DFT results

According to r²SCAN, LiCuIn2Te2Se2 (Fmm2) has a volume of 28.3 Å³/atom.